DFT results

Q: What does PBEsol give for strontium nickelate (101̄0) [P6₃mc] (film thickness 18.5 Å)?
A: The specific surface energy is 0.64 J/m2.

Task: estimate the r²SCAN result for TiNi₂Sn (110) [Fm3̄m] (film thickness 4.3 Å).
Answer: density of states N(E) averaged over approximately E_F ± 0.2 eV 0.894 states/eV per atom

Q: What does r²SCAN give for a neutral Si vacancy (site 1 of 7) in GeSi5 [C222] (48-atom cell, Si-rich) (remark: doubtful)?
A: The defect formation enthalpy ΔH_f is 3.94 eV.

Q: What does PBEsol+D3(BJ) give for B4PAs2Sb [Cm] (remark: doubtful: it includes the strain energy of another functional's geometry)?
A: The enthalpy of formation is 0.02 eV atom⁻¹.